Calculated properties

At the r2SCAN+rVV10 level, the reaction Si-C + H2 → Si-H + H-C of one molecule with one Si-C bond in amorphous SiOCN with 11% H (modelled as Si40O40N18C10H14) (at one 1.98 Å bond picked for a low product, with the attacked Si bonded to 3 O and 1 C, and the leaving C to 2 H and 2 Si at angles of 101°, 102° and 140° to the bond, at the transition state) (remark: the glass is a bond-switching model; other bonds change too) shows a Bader atomic charge Q of the attacked silicon centre of 3.13 e, a Bader charge of the leaving carbon of -1.15 e, a net Bader charge on the reacting molecule's attacking H of -0.39 e and a net Bader charge on the transferring H of 0.07 e.
At the scalar-relativistic r2SCAN level, an isolated pair of neutral Pd and In atoms (lowest electronic state found) shows a highest occupied molecular orbital energy at a separation of 1.4 Å of -3.61 eV, a highest occupied molecular orbital energy at a separation of 1.5 Å of -3.73 eV, a highest occupied molecular orbital energy at a separation of 1.6 Å of -3.82 eV, a highest occupied molecular orbital energy at a separation of 1.8 Å of -3.96 eV, a highest occupied molecular orbital energy at a separation of 2 Å of -4.06 eV and a highest occupied molecular orbital energy at a separation of 2.2 Å of -4.12 eV.
According to rev-vdW-DF2 on r2SCAN+rVV10 geometries, the reaction Si-O + H2O → Si-OH + H-O of one molecule with one Si-O bond in amorphous MgSiO3 (at one 1.6 Å bond picked for a low transition state, with the attacked Si bonded to 4 O, and the leaving O to 1 Si and 3 Mg at angles of 116°, 118° and 139° to the bond) (remark: barely checked against measurements; a learned potential made the glass; other bonds change too; probably about 0.2 eV too low, to judge by coupled cluster on molecules; the search is unsure in glasses with a metal; includes the molecule's move from another atom, where it may react more easily; the attacked bond doesn't fully break) has an activation barrier ΔE‡ referenced to the molecule's most stable precursor state at the bond of 1.16 eV.
At the r²SCAN level, Si migration by the vacancy mechanism in W2C [P-31m] (on W's site, paired with a vacancy of W) (remark: this method missed its lab check) shows an activation energy of diffusion at a fixed vacancy concentration of 1.75 eV.
At the PBE0-D3(BJ)/SMD//B3LYP-D4 with no outer waters level, the aqueous conversion of [RuO2(OH)(H2O)2]⁺ (trigonal bipyramidal, singlet) to [RuO2(OH)(H2O)2]⁺ (trigonal bipyramidal, triplet) (remark: not checked against measurements; a closed shell was kept, though an open one is lower) shows a standard Gibbs energy change at 25 °C of -7.2 kJ/mol.
At the HSE06 level, a stack of monoclinic HfO2(010) between Pt(111) electrodes (interface #2) (remark: one small model of the interface; run without spin; this method failed its lab check on electron barriers) shows a hole barrier Φh (EF to oxide VBM) of 3.09 eV.
At the PBE0-D3(BJ)//ωB97X-D3(BJ) level, the gas-phase dissociation HfCp(OMe) → HfCp + OCH3 (remark: not checked against measurements) shows a BDE(0 K) of 5.10 eV.
According to r2SCAN+rVV10, a neutral N atom on P's site in clean InP(001)-2×4 with mixed dimers (2.77 nm² cell) has an average bond length between N in the third atomic layer and its host neighbors of 2.23 Å, a mean length of the N atom's bonds to the host (in the fifth atomic layer) of 2.23 Å and a mean length of the N atom's bonds to the host (in the seventh atomic layer) of 2.23 Å.
According to scalar-relativistic r2SCAN, the He + Fe system (two neutral atoms in free space) (zero of energy at infinitely separated atoms, lowest electronic state obtained) (remark: not checked against measurements) has an interaction potential at an internuclear distance of 0.05 Å of 10375.7 eV, an interaction potential at an internuclear distance of 0.07 Å of 6554.0 eV, an interaction potential at an internuclear distance of 0.1 Å of 3871.0 eV, an interaction potential at an internuclear distance of 0.125 Å of 2726.6 eV, an interaction potential at an internuclear distance of 0.15 Å of 2017.9 eV and an interaction potential at an internuclear distance of 0.2 Å of 1199.6 eV.
According to HSE06, a Si dangling bond (backed by three O) near the interface of SiO2 on Si(111) (4.8 Å into the amorphous SiO2 from interface 2) (remark: one site in one model; this method missed its lab check) has a U_eff = E(q+1) + E(q−1) − 2E(q) at q = 0 of 1.95 eV.
According to HSE06 ΔSCF, an O atom (bonded to 1 Ga at 1.91 Å, 2 Zn at 2.02 to 2.27 Å and 1 In at 2.25 Å; 2.4 Å from the defect's centre; 5.1 Å into the amorphous InGaZnO4 from the interface) at an O vacancy (charge 0; 6.4 Å into the amorphous InGaZnO4 from the interface) in a stack of a-Al₂O₃ on a-InGaZnO₄ (remark: atoms' shifts narrowly missed their lab check; one small model of the interface) has an EB − ⟨EB⟩ for O 1s (average taken inside the amorphous InGaZnO₄ without the defect) of 0.22 eV.
According to RPBE//r2SCAN+rVV10, the etch step *AlBr + *Br → AlBr2(g) (the Al is an adatom, and takes Br from the terrace) on Al(111) bearing 3.6 terrace Br per nm² (surface area of 1.10 nm² per cell) (remark: not checked against measurements; the open-shell product is less sure) has a desorption energy of the volatile product of 1.44 eV.